Computed values

Crystal, Symmetry, Case, Theory, Remark, Substitution energy [eV]
Ag3BiSe4, I-42m, "Mg_Ag center (site 1 of 2), substitution level 1/12", PBEsol, -, -2.2
cubic CeO2, -, "C_O center, substitution level 1/32", MS-PBEl, doubtful: it includes the strain energy of another functional's geometry, 8.5
Hf3Ir2Au3, P-62m, "Cd_Au center, substitution level 1/9", r2SCAN-L, doubtful: it includes the strain energy of another functional's geometry, 0.4
MgBi4O8, P1, "Sn_Bi center (site 3 of 4), substitution level 1/8", r2SCAN+D3(BJ)-ATM, -, -1.8
PtCu3, I4/mmm, "Pd_Cu center (site 2 of 2), substitution level 1/24", PBEsol, -, 0.1
M-type LuTaO4, C2/c, "As substituting for Ta, 1 in 4", OFR2, doubtful: it includes the strain energy of another functional's geometry, 5.9
Pd7In, Fm-3m, "Hg substituting for In, 1 in 4", PBEsol, -, 1.3
Ga3AlN3P, Pm, "Si substituting for N (site 1 of 3), 1 in 12", HSE06, doubtful: it includes the strain energy of another functional's geometry, 4.0
L12 Pt3Al, -, "Pd_Pt center, substitution level 1/24", r²SCAN, -, 0.1
Zr3Ag3S8, R-3m, "In substituting for Ag (6-fold site), 1 in 6", LDA, doubtful: it includes the strain energy of another functional's geometry, -2.0
Li2CuO2, C2/m, "S_O center, substitution level 1/12", PBEsol, -, 2.4
Sc3SiC, Pm-3m, "Ge_Si center, substitution level 1/8", MACE-MPA-0 (machine-learned potential), -, -0.4
stannite-type Cu2ZnGeTe4, -, "Ti_Zn center, substitution level 1/4", r²SCAN, -, 0.1
vysotskite (PdS), -, "Mo_Pd center (site 3 of 3), substitution level 1/16", BLYP, doubtful: it includes the strain energy of another functional's geometry, 0.9
Hg2SiTe4, I-4, "Al_Si center, substitution level 1/5", PBEsol, -, -0.4
Ba2BiNbO6, C2/m, "Sb_Bi center, substitution level 1/4", r²SCAN, -, -0.2